Task: estimate the r2SCAN result for Zr₂N₂Te in C2/c, #15.
Answer: cell volume per atom 19.1 Å³ per atom

Task: estimate the r2SCAN result for Ca₅Si₂N₆ in C2/m, #12.
Answer: bulk modulus B 99 GPa

Q: What does HSE06 give for Ga2Al5IrO12 in R3?
A: The net magnetic moment μ is 0.00 μ_B/atom.

Q: What does r2SCAN give for Cu18In9Ga8CmO36 in P-3m1?
A: The ρ_calc is 6.52 g/cm³, the ΔE vs. competing phases is 74 meV/atom and the E_coh per atom is 4.47 eV/atom.